DFT results

Co₆OF₁₁ in Cm, no. 8
functional: r2SCAN+U
me*[001]: 12 mₑ

La₃IrPt₂Sn₃ in P-62m, no. 189
functional: DFT-r2SCAN
average net Bader charge per La atom: 1.52 e
average net Bader charge per Ir atom: -1.46 e
average net Bader charge per Pt atom: -1.56 e
average net Bader charge per Sn atom: 0.01 e

Cs2HgI2F2 in I4/mmm
functional: r2SCAN+rVV10
Cs 5p orbital occupancy per atom: 6.0
occupied Cs 5p band centre relative to the VBM: -6.42 eV
Hg 5d orbital occupancy per atom: 10
occupied Hg 5d band centre relative to the VBM: -5.12 eV
I 5p orbital occupancy per atom: 5.5
occupied I 5p band centre relative to the VBM: -0.85 eV

Nb₂IrS₆ in C2/m, no. 12
functional: r2SCAN+rVV10
bandwidth of hyperbolic dispersion: 0.48 eV
mean imaginary part of the interband dielectric function from 800 to 2500 nm: 2.7

Ta₂Fe₇ in Fmmm, no. 69
functional: DFT-r2SCAN
Bader volume averaged over Ta sites: 14.7 Å³
Bader volume averaged over Fe sites: 12.4 Å³

CaIrSn in P4/nmm, no. 129
functional: DFT-r2SCAN
density of electronic states at εF: 0.46 per eV per atom

TlAg₂RuCl₈ in P2/m, no. 10
functional: r2SCAN+rVV10
energy above the ground-state hull: 23 meV per atom
atomization energy per atom: 2.97 eV atom⁻¹
calculated density: 4.73 g/cm3
energy of formation including the spin-orbit interaction: -0.804 eV atom⁻¹

Sc8RhAg2 in C2/m
functional: DFT-r2SCAN
density of electronic states at εF: 0.48 per eV per atom

Ag₅Te₂Se₂ in C2/m, no. 12
functional: r2SCAN+rVV10
wavelength of the reflectance dip: 650 nm
reflectance at the dip: 31 %

K₂ThBr₄Cl₂ in C2/m, no. 12
functional: DFT-HSE06
computed min. direct gap: 5.38 eV
computed band gap including spin-orbit coupling: 5.33 eV
computed smallest direct gap including spin–orbit coupling (SOC): 5.33 eV

Sr₃Au₄ in R-3, no. 148
functional: DFT-r2SCAN
bare Drude plasma energy: 3.26 eV
smallest principal Drude plasma energy ħω_p: 3.07 eV
plasmonic figure of merit −ε′/ε″ at 633 nm: 0.03
solar-weighted absorptance of an optically thick sample: 47 %
luminous transmittance of a 10 nm thick film: 38 %
bandwidth of hyperbolic dispersion: 0.00 eV

RbPt3AlO8 in Cm
functional: DFT-r2SCAN
distance between the nearest aluminum and oxygen atoms: 1.86 Å
distance between the nearest platinum and oxygen atoms: 1.98 Å
distance between the nearest rubidium and oxygen atoms: 2.93 Å